r²SCAN+rVV10 run on bare TiN(100), full inhibitor layer of tris(dimethylamino)(methyl)silane (bound by SiMe(NMe2)3 → SiC7H20N3* + ½ H2), 1.78 nm² cell, 1.1 molecules per nm² (remark: its electronic state is in doubt; this layer may not form) finished: electron work function = 2.19 eV